rev-vdW-DF2 run on reaction Ga₂Cl₄H₂(cr) = Ga₂Cl₄H₂(g), molecular crystal in the C2/c structure, primitive cell of 2 formula units (remark: this method missed its lab check on differences between like compounds; probably too high, as the crystal has no thermal expansion or disorder; a very soft mode may overstate the entropy and pressure) finished: sublimation entropy ΔS_sub at 298 K and 1 bar = 198 J/(mol K)
r2SCAN+rVV10 with HSE06 band edges run on h-boron nitride, Cu-on-B substitution (remark: this method missed its lab check on levels) finished: ZPL for capture of a valence-band hole (initial charge state -1) = 3.09 eV, lattice relaxation energy for hole capture by the -1 charge state = 0.37 eV, mean phonon energy ħω for hole capture at q = -1 = 130 meV, classical hole capture barrier (q = -1) = 4.94 eV, PL FWHM (300 K, hole capture, initial charge -1) = 0.52 eV
RPBE run on Σ11 (113) symmetric tilt grain boundary about the [11̄0] axis in fluorite CoSi₂, with P substituting for Co, with 1.07 solute atoms per square nanometre (remark: not checked against measurements) finished: segregation energy at the most favourable site relative to the corresponding bulk CoSi₂ site, negative if bound = -0.38 eV
RPBE//r2SCAN+rVV10 run on Si(100)-(2×1), with one H on each dimer atom, etch step (*O)2(*SiH)SiH + H(g) → (*O)2SiH2 + *SiH• (H• breaking the Si-Si dimer bond; O inserted in two of its back bonds), 1.18 nm² cell (remark: not checked against measurements) finished: energy of the product relative to the separated reactants = -1.36 eV
BEEF-vdW on rescaled rev-vdW-DF2 geometries run on layer of atomic H on the W(110) surface, 15.8 hydrogen atoms per square nanometer (remark: the same calculation in rev-vdW-DF2 missed its lab check on pure metals) finished: mean adsorption energy per H atom (H taken from gaseous ½ H2, negative if exothermic) = -0.51 eV
a mean-field microkinetic model on rev-vdW-DF2 (worse than guessing on published processes) run on thermal ALD growth of Ir on Ir(111) with [Ir(η⁵-C5H4Me)(η⁴-1,5-C8H12)] in the first half-cycle and H₂ in the second, doses: 10 Pa for 2 s then 100 Pa for 10 s, with 5 s purges, cod: 1,5-cyclooctadiene (remark: this model missed its lab check; the model has no sink for the precursor's carbon, so any that stays limits growth; no growth of Ir, with solid C favoured; that may be false, as this functional puts deposition too far uphill; not yet steady) finished: net Ir gain per ALD cycle at a substrate temperature of 300 °C = 0.00 atoms/nm²
DFT (r2SCAN) run on CsCl-type RhAl(110) with one adsorbed Rh atom per cell, 100 Å² surface cell finished: d_Al-Rh (mean, added atom–substrate bonds) = 2.31 Å, avg. Rh-Rh bond length (added atom to substrate) = 2.75 Å
r2SCAN with semicore states run on amorphous In-Ga-Zn oxide (In:Ga:Zn = 3:2:1), O atom (bonded to 3 In and 1 Zn at 2.04 to 2.23 Å), defect-free, quenched sample 1 (remark: such values missed their lab check; a learned potential made the glass) finished: ¹⁷O NMR quadrupolar coupling parameter C_Q = 1.27 MHz